With r2SCAN, we obtain for LiSnY in Pnma a V/N of 23.2 Å³ per atom. With r2SCAN+rVV10, we obtain for Ba₄Se₆Zr in R-3c a formation energy of -2.21 eV/atom. Calculations on CFGdO₃ in P-62m with r2SCAN shifted to the HSE06 gap yield a RI (long-wavelength limit) of 1.70, a clamped-ion dielectric permittivity ε(∞) of 2.88, an index of refraction n for 589 nm light of 1.71, a double refraction at long wavelengths of 0.074, a birefringence at 589 nm of 0.077 and a constringence of 82. Calculations on SrLaAgTeS2 in Cmcm with r2SCAN+rVV10 yield a mean atoms-in-molecules (AIM) charge on Ag of 0.07 e, a mean atoms-in-molecules (AIM) charge on Sr of 1.54 e, a mean atoms-in-molecules (AIM) charge on La of 1.85 e, a mean atoms-in-molecules (AIM) charge on Te of -0.98 e and a mean atoms-in-molecules (AIM) charge on S of -1.24 e. With r2SCAN, we obtain for IrMgTb₄ in F-43m an abs. cross section per particle volume (small sphere in water, 400–700 nm) of 16 μm²/μm³ and an abs. cross section per particle volume (small sphere in water, 700–1350 nm) of 5.9 μm²/μm³. With r2SCAN, we obtain for Mg3ZnGa12 in P4/mmm a width of the hyperbolic region of 0.00 eV and a ⟨ε2^inter⟩ (800–2500 nm) of 114. With r2SCAN+rVV10, we obtain for Y3InP in Pnma a logarithmic derivative of the magnetic moment with respect to volume of 0.79 and a B of 63.4 GPa. Calculations on AlCrCu in P4/nmm with r2SCAN yield a G of 84.3 GPa, an elastic modulus (E) of 201 GPa, a Poisson's ratio ν of 0.19, a ρ of 6.18 g/cm^3, a B of 109 GPa and a universal anisotropy factor AU of 0.84. With r2SCAN+U+rVV10, we obtain for MnFe2I8 in C2/m a Fe–I nearest-neighbor distance of 2.50 Å and a Mn–I nearest-neighbor distance of 2.90 Å. With r2SCAN, we obtain for Ge₄PtRh₂ in C2/m a mean atoms-in-molecules (AIM) charge on Rh of -0.49 e, a mean atoms-in-molecules (AIM) charge on Pt of -0.74 e and a mean atoms-in-molecules (AIM) charge on Ge of 0.43 e. With r2SCAN, we obtain for HfInNTi in P-3m1 a L* (CIELAB colour) of 79, a CIE a* of -1, a CIELAB yellow-blue coordinate b* of 3 and a chroma C* of 3. Calculations on As₂NiPtSc₂ in Pm with r2SCAN yield an E_above_hull of 39 meV atom⁻¹, a cohesive energy of the solid of 5.17 eV/atom, a ρ of 7.70 g/cm^3 and a formation energy E_f calculated with spin–orbit coupling (SOC) of -1.140 eV/atom. With r2SCAN+rVV10, we obtain for OP₂Sr₄ in P2₁/m a V/N of 28.2 Å³ per atom. Calculations on K₃O₈P₂Sc in P-3 with r2SCAN yield a P–O nearest-neighbor distance of 1.51 Å, a Sc–O nearest-neighbor distance of 2.08 Å and a K–O nearest-neighbor distance of 2.62 Å. With r2SCAN, we obtain for SbZr₅ in Cmmm a bulk elastic modulus of 100 GPa. Calculations on Y2CoPtO6 in P21/c with r2SCAN+U yield a depth of the other spin channel's band edge below the valence band maximum of 0.14 eV and an absolute difference between majority- and minority-spin CBM energies of 0.03 eV. With r2SCAN+rVV10, we obtain for Al₂BaSr₂ in Cmc2₁ a mean atoms-in-molecules (AIM) charge on Ba of 0.91 e, a mean atoms-in-molecules (AIM) charge on Sr of 0.90 e and a mean atoms-in-molecules (AIM) charge on Al of -1.35 e. With HSE06, we obtain for BaBiS3 in P212121 a computed energy gap of 1.47 eV. Calculations on In₃S₄ in Fd-3m with r2SCAN yield a bulk elastic modulus of 62 GPa. Calculations on AlHf₂Rh₃ in P-3m1 with r2SCAN yield a bandgap calculated with spin–orbit coupling (SOC) of 0.00 eV. Calculations on ClEuO₄S in P2₁/c with HSE06 yield a computed lowest direct bandgap of 1.36 eV. Calculations on C8H9N3 in P21/c with r2SCAN+rVV10 yield an energy separation between the two highest valence bands of 0.00 eV. With r2SCAN, we obtain for Ni₂Pt₂RhW in Pmc2₁ a formation energy of -0.14 eV/atom. With r2SCAN, we obtain for Rb2CdNp3O12 in C2/c an electron effective mass along c of 38 m_0.